Simulation summary

Q: What does CHGNet 0.3.0+D3(BJ) (machine-learned potential) give for Mn3Mg3Se4Te2 [P3m1] (+3% (0001) biaxial strain) (remark: not the ground state)?
A: The average volume per atom is 27 Å^3/atom.